First-principles data

Within a constant relaxation time in r²SCAN with spin-orbit coupling, kesterite Cu2ZnSnSe4 [I-4] is found to have a Seebeck coefficient without doping at 600 K of -78 μV/K, a Seebeck coefficient with 10²⁰ electrons per cm³ at 600 K from the bands alone of -109 μV/K and a Seebeck coefficient with 10²⁰ holes per cm³ at 600 K from the bands alone of 254 μV/K.

Within a constant relaxation time in r²SCAN with spin-orbit coupling, zuktamrurite (FeP2) (temperature: 600) is found to have a Seebeck coefficient without doping at 600 K of -232 μV/K.

Within a constant relaxation time in r²SCAN with spin-orbit coupling, CaMgSn2Sr2 [P-4m2, no. 115] (temperature: 600) is found to have a Seebeck coefficient without doping at 600 K of -4 μV/K.

Within a constant relaxation time in r²SCAN with spin-orbit coupling, Hg2O [P-1, no. 2] (temperature: 600) is found to have a Seebeck coefficient without doping at 600 K of -30 μV/K.